## KNaLi2Mg2Si2S8 (space group Pca21)
HSE results
theoretical lowest direct bandgap: 4.77 eV

## Li2GeSe3 (space group #9)
HSE results
theoretical lowest direct bandgap: 2.68 eV
bandgap calculated with spin–orbit coupling (SOC): 2.58 eV

## Sr7Ca4W2Re2O24 (space group #88)
r²SCAN results
theoretical lowest direct bandgap: 2.15 eV

## Ag2MgTe2 (space group #164)
r²SCAN+rVV10 results
theoretical lowest direct bandgap: 1.17 eV

## Be2SeS (space group #156)
HSE results
theoretical lowest direct bandgap: 5.14 eV
bandgap calculated with spin–orbit coupling (SOC): 3.93 eV
density: 3.42 g/cm³
decomposition energy ΔEd (compound minus competing phases): 26 meV/atom

## Lu2HfS5 (space group #12)
HSE results
theoretical lowest direct bandgap: 2.63 eV

## BaLaGaTiO6 (space group #216)
r²SCANh results
theoretical lowest direct bandgap: 4.48 eV
bandgap calculated with spin–orbit coupling (SOC): 4.42 eV
density: 6.71 g/cm³
decomposition energy ΔEd (compound minus competing phases): 38 meV/atom

## silver(I) bromide (space group #129)
HSE results
theoretical lowest direct bandgap: 2.67 eV
measured: AgBr (phase not stated): smallest direct gap = 4.44 eV (4.2 K, exciton peak plus binding energy, optical absorption)